Q: What does PBEsol give for substitutional bismuth on the sulfur site (Bi(S)) in SnGe2SSe2 (P3m1, #156) (substituted fraction x = 1/4)?
A: The unit-cell parameter a is 3.945 Å, the length of lattice vector c is 10.27 Å, the average distance from the dopant site to its 6 nearest neighbors is 2.936 Å and the relative change in volume per atom is 2.741 %.